DFT results

Task: estimate the r²SCAN result for a (110) slab of ScCu6O8 (Fm-3m).
Answer: surface energy 1.00 J m⁻²

Q: What does r²SCAN give for the (10-12) surface of Cs2SnSb2S6 (P-3)?
A: The surface energy is 0.22 J m⁻².

Q: What does r²SCAN give for a (10-11) slab of IrBiBa2O6 (R-3)?
A: The surface energy is 0.58 J m⁻².

Task: estimate the r²SCAN+rVV10 result for a (021) slab of Th2K2Se5 (Cmcm) (remark: may be polar).
Answer: surface energy 0.63 J m⁻²

Task: estimate the r²SCAN result for a (100) slab of In3Au (P42/n).
Answer: surface energy 0.46 J m⁻²

Q: What does r²SCAN+rVV10 give for a (001) slab of Sn2Mg2AsP3 (C2)?
A: The surface energy is 0.93 J m⁻².

Task: estimate the r²SCAN result for a (100) slab of IrLaGe3 (I4mm).
Answer: surface energy 1.05 J m⁻²

Task: estimate the r²SCAN result for a (100) slab of WMgSr2O6 (Fm-3m).
Answer: surface energy 1.33 J m⁻²

Task: estimate the r²SCAN result for a (100) slab of Zr8Mg (Cmcm).
Answer: surface energy 1.59 J m⁻²

Q: What does r²SCAN give for the (001) surface of RaSr7Cu16Si8Se32 (I222)?
A: The surface energy is 0.32 J m⁻².

Q: What does r²SCAN+rVV10 give for a (001) slab of IrIn32Hg7Se24 (P1)?
A: The surface energy is 0.43 J m⁻².

Task: estimate the r²SCAN result for the (010) surface of LaTaO4 (Cmc21).
Answer: surface energy 0.80 J m⁻²